Calculated properties

Formula; Space group; Method; Remark; E_form [eV atom⁻¹]
GaRhZr₄; P4/mcc; N12; doubtful: it includes the strain energy of another functional's geometry; -0.55
SnCd₃Si₂O₈; C2/m; LDA; doubtful: it includes the strain energy of another functional's geometry; -1.98